Crystal	System	Method	Remark	Result
loss of one N atom from adsorbed CH₂N to the Si/Ti-terminated Ti₅Si₃(0001) surface, leaving CH₂* and N*	-	harmonic transition-state theory on r²SCAN+rVV10//rev-vdW-DF2	the same calculation in rev-vdW-DF2 missed its lab check on barriers; run without spin, with rev-vdW-DF2's change with spin added; the program warned about an electronic state; an adsorbed atom has sunk below the surface	log10 of the reverse rate constant in s⁻¹ at 300 °C, per site at unit coverages -22.6
iodine loss from adsorbed SiFI₃ (SiFI₃* → SiFI₂* + I*) on the Si/Ti-terminated C54-TiSi₂(131) slab with bulk axes a < b < c	-	harmonic transition-state theory on rev-vdW-DF2	this method missed its lab check on barriers; it probably has a faster way to split; no saddle, as the path falls straight to the products	log10 of the reverse rate constant in s⁻¹ at 300 °C, per site at unit coverages 0.8; log10 of the reaction probability per gas-surface collision at 300 °C 0.0
CH₃CH₂OH(ads) → CH₃CHOH(ads) + H(ads) on MeCp-covered Ir(111) (1.9 MeCp/nm²)	lateral cell area: 1.61 nm²	harmonic transition-state theory on RPBE//rev-vdW-DF2	-	log10 of the reverse rate constant in s⁻¹ at 300 °C, per site at unit coverages 8.2
Si₂H₆* → 2 SiH₃* on Si-terminated TaSi₂(101̄2) with 6.5 nm⁻² of preadsorbed I	lateral cell area: 1.53 nm²	harmonic transition-state theory on optB88-vdW//rev-vdW-DF2	the same calculation in rev-vdW-DF2 missed its lab check on clean surfaces' barriers; the surface itself rearranges; the layer rearranges into a higher form than its reference, and a lower one may exist; an adsorbed state may be short-lived; the search may have missed a lower arrangement of the layer; no saddle, and the path may rise further	log10 of the reverse rate constant in s⁻¹ at 300 °C, per site at unit coverages 11.0
SiH₂Cl₂* → SiHCl₂* + H* step on Si-terminated CoSi₂(111) at an N,N'-diisopropylacetamidinate (iPr-amd) precoverage of 1.3 nm⁻²	1.49 nm² cell, iPr-amd: N,N'-diisopropylacetamidinate	harmonic transition-state theory on RPBE//rev-vdW-DF2	-	log10 of the reverse rate constant in s⁻¹ at 300 °C, per site at unit coverages -1.7; log10 of the unblocked reaction probability per gas-surface encounter at 300 °C (no blocking by the layer) -20.1
the reaction AlCl* → Al* + Cl* on Al/Rh-terminated RhAl(110) precovered with 8.9 O per nm²	1.01 nm² cell	harmonic transition-state theory on rev-vdW-DF2	this method missed its lab check on clean surfaces' barriers; the surface itself rearranges; the saddle has no imaginary mode on a rigid slab; the layer rearranges into a higher form than its reference, and a lower one may exist; may include a further rebuilding of the surface	log10 of the reverse rate constant in s⁻¹ at 300 °C, per site at unit coverages 4.3
the reaction SiCl3I* → SiCl2I* + Cl* on Sc/Si-terminated ScSi(010) (axes c < a < b)	-	harmonic transition-state theory on r²SCAN+rVV10//rev-vdW-DF2	the same calculation in rev-vdW-DF2 missed its lab check on barriers; it probably has a faster way to split; only an estimate, as no saddle converged; a reactant or product has no intact minimum	log10 of the reverse rate constant in s⁻¹ at 300 °C, per site at unit coverages -25.0
Si₃H₈* dissociating into SiH₃SiHSiH₃* and H* on Ru/Si-terminated RuSi (CsCl type) (110) precovered with 2.1 trimethylenemethane per square nanometre	0.97 nm² cell, tmm: trimethylenemethane	harmonic transition-state theory on rev-vdW-DF2	this method missed its lab check on clean surfaces' barriers; the surface itself rearranges; a bond is so stretched that an adsorbate may be little more than its pieces; the layer rearranges into a higher form than its reference, and a lower one may exist; the barrier may be far too high, as the path may not begin at the reactant's lowest pose	log10 of the reverse rate constant in s⁻¹ at 300 °C, per site at unit coverages 6.8
reaction of adsorbed Al(CH₃)₃ with adsorbed WBr₅ to form adsorbed Al(CH₃)₃Br and WBr₄ on W(110)	-	harmonic transition-state theory on RPBE//rev-vdW-DF2	a bond is so stretched that an adsorbate may be little more than its pieces; only an estimate, as no saddle converged	log10 of the reverse rate constant in s⁻¹ at 300 °C, per site at unit coverages 3.2
Co(CO)₃* → Co(CO)₂* + CO* on Al/Co-terminated CoAl(110)	-	harmonic transition-state theory on optB88-vdW//rev-vdW-DF2	the same calculation in rev-vdW-DF2 missed its lab check on barriers; a ligand is bound by another atom than usual; an earlier saddle may be higher	log10 of the reverse rate constant in s⁻¹ at 300 °C, per site at unit coverages 5.1
the reaction Al(C2H5)3F* + RuF4* → Al(C2H5)2F* + Ru(C2H5)F4* on Al/Ru-terminated RuAl(110)	-	harmonic transition-state theory on r²SCAN+rVV10//rev-vdW-DF2	the same calculation in rev-vdW-DF2 missed its lab check on barriers; the barrier may be far too high, as the path may not begin at the reactant's lowest pose; the path's real top is probably higher; only an estimate, as no saddle converged; the slab's lower magnetic state isn't used; further bonds break past the saddle	log10 of the reverse rate constant in s⁻¹ at 300 °C, per site at unit coverages -3.9
reaction HfCl₄* + SiI₃* → HfCl₃* + SiClI₃* on Si-terminated HfSi(210) (axes b < c < a)	-	harmonic transition-state theory on optB88-vdW//rev-vdW-DF2	the same calculation in rev-vdW-DF2 missed its lab check on barriers; an adsorbate has partly split; a pose with a barely broken bond is lower; close to its periodic image, so may depend on the cell's size; the barrier may be too low, as DFT didn't follow the whole path; a much lower path may exist	log10 of the reverse rate constant in s⁻¹ at 300 °C, per site at unit coverages 2.7
reaction SiH3CH3* → CH3* + SiH3* on Si-terminated IrSi(011) (axes b < a < c) precovered with 5.1 F per nm²	lateral cell area: 1.57 nm²	harmonic transition-state theory on r²SCAN+rVV10//rev-vdW-DF2	the same calculation in rev-vdW-DF2 missed its lab check on clean surfaces' barriers; the barrier may be too high, as the path starts above the reactants' lowest state; the surface itself rearranges; the layer rearranges into a higher form than its reference, and a lower one may exist	log10 of the reverse rate constant in s⁻¹ at 300 °C, per site at unit coverages -22.5; log10 of the unblocked reaction probability per gas-surface encounter at 300 °C (no blocking by the layer) -24.8
the reaction Rh(EtCp)(CO)2* → Rh(CO)2* + (EtCp)* on Rh(111)	-	harmonic transition-state theory on rev-vdW-DF2	this method missed its lab check on barriers; a ligand is bound by another atom than usual; it probably has a faster way to split; DFT didn't follow the whole path	log10 of the reverse rate constant in s⁻¹ at 300 °C, per site at unit coverages 4.5
reaction Mo(CH2CHCH2)Cp(CO)2* + O* → MoCp(CO)2* + CH2CH(CH2)O* on Mo(321)	-	harmonic transition-state theory on RPBE//rev-vdW-DF2	the path may rise further; the barrier may be far too high, as the path may not begin at the reactant's lowest pose; only an estimate, as no saddle converged	log10 of the reverse rate constant in s⁻¹ at 300 °C, per site at unit coverages 0.4
Si₃H₈* + I* → SiH₃SiH₂SiH₂* + HI* on NbSi₂(101̄2) (Si termination, precovered with 5.2 I per nm²)	lateral cell area: 1.53 nm²	harmonic transition-state theory on optB88-vdW//rev-vdW-DF2	the same calculation in rev-vdW-DF2 missed its lab check on clean surfaces' barriers; the layer rearranges into a higher form than its reference, and a lower one may exist; the barrier may be too high, as the path starts above the reactants' lowest state; the surface itself rearranges	log10 of the reverse rate constant in s⁻¹ at 300 °C, per site at unit coverages 1.0
Si₃H₈* → SiH₃SiHSiH₃* + H* on Co/Si-terminated CoSi(100) with 4.3 preadsorbed PF₃ per nm²	lateral cell area: 1.17 nm²	harmonic transition-state theory on optB88-vdW//rev-vdW-DF2	the same calculation in rev-vdW-DF2 missed its lab check on clean surfaces' barriers; an adsorbate has partly split; further bonds break past the saddle	log10 of the reverse rate constant in s⁻¹ at 300 °C, per site at unit coverages 5.0
the reaction SiH2I2* → SiH2I* + I* on Si-terminated Mo3Si(110) precovered with 3.0 CO per nm²	1.35 nm² cell	harmonic transition-state theory on r²SCAN+rVV10//rev-vdW-DF2	the same calculation in rev-vdW-DF2 missed its lab check on clean surfaces' barriers; an adsorbed state may be short-lived	log10 of the reverse rate constant in s⁻¹ at 300 °C, per site at unit coverages 7.8
reaction cyclo[CH(CH₃)CH₂CH₂CH₂CH₂]* → cyclo[C(CH₃)CH₂CH₂CH₂CH₂]* + H* on Al-terminated D023-ZrAl₃(110)	-	harmonic transition-state theory on RPBE//rev-vdW-DF2	-	log10 of the reverse rate constant in s⁻¹ at 300 °C, per site at unit coverages 3.4; log10 of the reaction probability per gas-surface collision at 300 °C -19.5
dissociation of adsorbed HCOOH into adsorbed CHOH and O on PF₃-precovered Ru(0001) (2.9 PF₃ per nm²)	lateral cell area: 1.02 nm²	harmonic transition-state theory on rev-vdW-DF2	this method missed its lab check on clean surfaces' barriers; an adsorbed state may be short-lived	log10 of the reverse rate constant in s⁻¹ at 300 °C, per site at unit coverages 2.2
dissociation of adsorbed AlH(CH₃)₂ into adsorbed Al(CH₃)₂ and H on Al/Ni-terminated NiAl(110) at a preadsorbed Ni coverage of 22.4 nm⁻²	lateral cell area: 0.94 nm²	harmonic transition-state theory on rev-vdW-DF2	this method missed its lab check on clean surfaces' barriers; an adsorbed state may be short-lived	log10 of the reverse rate constant in s⁻¹ at 300 °C, per site at unit coverages 9.1
reaction AlH(CH3)2* → Al(CH3)2* + H* on Al-terminated γ-TiAl(110) precovered with 3.7 CH3CH(CH3)O per nm²	lateral cell area: 1.37 nm²	harmonic transition-state theory on optB88-vdW//rev-vdW-DF2	the same calculation in rev-vdW-DF2 missed its lab check on clean surfaces' barriers; the layer rearranges into a higher form than its reference, and a lower one may exist; the search may have missed a lower arrangement of the layer; the barrier may be far too high, as the top wasn't joined to the reactant; no saddle, as the path falls straight to the products; further bonds break past the saddle	log10 of the reverse rate constant in s⁻¹ at 300 °C, per site at unit coverages -0.4
Zn(C₂H₅)₂* fragmentation step giving Zn(C₂H₅)* + C₂H₅* on an Ni(111) slab	-	harmonic transition-state theory on RPBE//rev-vdW-DF2	it probably has a faster way to split; no saddle, as the path falls straight to the products	log10 of the reverse rate constant in s⁻¹ at 300 °C, per site at unit coverages 1.6; log10 of the reaction probability per gas-surface collision at 300 °C -8.4
reaction SiHCl3* → SiHCl2* + Cl* on Si-terminated PtSi(011) (axes b < a < c) precovered with 6.3 Cl per nm²	lateral cell area: 1.58 nm²	harmonic transition-state theory on r²SCAN+rVV10//rev-vdW-DF2	the same calculation in rev-vdW-DF2 missed its lab check on clean surfaces' barriers; the layer rearranges into a higher form than its reference, and a lower one may exist; the barrier may be too high, as the path starts above the reactants' lowest state; the surface itself rearranges	log10 of the reverse rate constant in s⁻¹ at 300 °C, per site at unit coverages -1.0
adsorbed CH₃C(CH)CH → adsorbed CH₃C(C)CH + adsorbed H on θ-CuAl₂(101) with Al/Cu termination	-	harmonic transition-state theory on optB88-vdW//rev-vdW-DF2	the same calculation in rev-vdW-DF2 missed its lab check on barriers	log10 of the reverse rate constant in s⁻¹ at 300 °C, per site at unit coverages 3.6
NiCl₂* → NiCl* + Cl* on Ni/Si-terminated NiSi(111) with 3.5 preadsorbed N(CH₃)₂ per nm²	lateral cell area: 1.16 nm²	harmonic transition-state theory on rev-vdW-DF2	this method missed its lab check on clean surfaces' barriers; the layer rearranges into a higher form than its reference, and a lower one may exist	log10 of the reverse rate constant in s⁻¹ at 300 °C, per site at unit coverages 0.9; log10 of the unblocked reaction probability per gas-surface encounter at 300 °C (no blocking by the layer) 0.0
reaction SiH3CH3* → CH3* + SiH3* on Si-terminated MnP-type RhSi(011) (axes b < a < c) precovered with 4.4 CH2CHCH2 per nm²	lateral cell area: 1.58 nm²	harmonic transition-state theory on r²SCAN+rVV10//rev-vdW-DF2	the same calculation in rev-vdW-DF2 missed its lab check on clean surfaces' barriers; the layer rearranges into a higher form than its reference, and a lower one may exist; the barrier may be too high, as the path starts above the reactants' lowest state	log10 of the reverse rate constant in s⁻¹ at 300 °C, per site at unit coverages -26.4
reaction Co(tmeda)Cl2* → Co(tmeda)Cl* + Cl* on Co(0001)	tmeda: tetramethylethylenediamine	harmonic transition-state theory on RPBE//rev-vdW-DF2	a pose with a barely broken bond is lower; the path may not begin at the reactant's pose; it probably has a faster way to split; no saddle was found on the path; further bonds break past the saddle	log10 of the reverse rate constant in s⁻¹ at 300 °C, per site at unit coverages 12.3
elementary step H₂* → 2 H* on the Si-terminated (112) surface of tetragonal WSi₂ bearing 12.1 preadsorbed O per nm²	lateral cell area: 1.24 nm²	harmonic transition-state theory on optB88-vdW//rev-vdW-DF2	the same calculation in rev-vdW-DF2 missed its lab check on clean surfaces' barriers; the surface itself rearranges; the layer rearranges into a higher form than its reference, and a lower one may exist; the barrier may be too high, as the path starts above the reactants' lowest state; may include a further rebuilding of the surface; the products may have a lower form, or attract	log10 of the reverse rate constant in s⁻¹ at 300 °C, per site at unit coverages 4.8
reaction AlH2(Cp)* → AlH2* + (Cp)* on Al-terminated Ni2Al3(10-11)	-	harmonic transition-state theory on r²SCAN+rVV10//rev-vdW-DF2	the same calculation in rev-vdW-DF2 missed its lab check on barriers; an earlier saddle may be higher; no saddle was found on the path	log10 of the reverse rate constant in s⁻¹ at 300 °C, per site at unit coverages 8.0; log10 of the reaction probability per gas-surface collision at 300 °C 0.0
hydrogen loss from adsorbed SiHCl₂ (SiHCl₂* → SiCl₂* + H*) on the Mo/Si-terminated (110) slab of tetragonal MoSi₂	-	harmonic transition-state theory on optB88-vdW//rev-vdW-DF2	the same calculation in rev-vdW-DF2 missed its lab check on barriers	log10 of the reverse rate constant in s⁻¹ at 300 °C, per site at unit coverages 10.1
the reaction SiCl3* → SiCl2* + Cl* on Ni-terminated δ-Ni2Si(100) (axes b < a < c) precovered with 13.4 Si per nm²	1.05 nm² cell	harmonic transition-state theory on r²SCAN+rVV10//rev-vdW-DF2	the same calculation in rev-vdW-DF2 missed its lab check on clean surfaces' barriers; the surface itself rearranges; the layer rearranges into a higher form than its reference, and a lower one may exist; the barrier may be too high, as the path starts above the reactants' lowest state; the saddle has no imaginary mode on a rigid slab	log10 of the reverse rate constant in s⁻¹ at 300 °C, per site at unit coverages -2.9